When a (100) slab of AgIn2PSe2 (space group I-4m2) (8.4 Å film) is calculated with DFT (PBEsol), the surface energy γ is 0.47 J/m^2.
When the neutral Al vacancy (VAl) in RuPtZnAl (space group F-43m) (32-atom cell) is calculated with DFT (PBEsol), the D(E) averaged from about 0.4 eV below to about 0.4 eV above EF is 0.515 states/eV per atom.
When Ti2Pd2Sn (space group R-3m) is calculated with MS0, the net spin moment is 0.42 μ_B/atom.
When Cu4Zn2SiGeS4Te4 (space group Amm2) is calculated with DFT (PBEsol), the mixing energy relative to Cu2ZnGeS2Te2 and Cu2ZnSiS2Te2 in the Fmm2 structure is 0.923 meV/atom.